Calculated properties

We ran rev-vdW-DF2 on C2H6* on Rh(100) and found that its largest C-H bond length inside the adsorbate is 1.12 Å and its C-C bond length of the adsorbed species is 1.52 Å.
We ran rev-vdW-DF2 on CH3CH2OH on Me-amd-precovered Ru(0001) (3.1 Me-amd/nm²) (1.59 nm² cell, Me-amd: N,N'-dimethylacetamidinate) and found that its largest C-H bond length inside the adsorbate is 1.11 Å, its C-C bond length of the adsorbed species is 1.52 Å, its intramolecular C–O bond length of the adsorbed species is 1.43 Å and its intramolecular O–H bond length of the adsorbed species is 1.00 Å.